Calculated properties

At the DFT (r2SCAN) level, intermetallic V7Sn in I4/mmm shows a magnetisation of 0.069 T and a spin polarisation at Fermi level of -4 %.
According to r²SCAN + SOC, the actinium uranium oxide Ac2UO6 in Immm has a valence spin splitting of 0.00 meV, a valence spin splitting coefficient α of 0.00 eV Å, a conduction spin splitting of 0.00 meV and a conduction spin splitting coefficient α of 0.00 eV Å.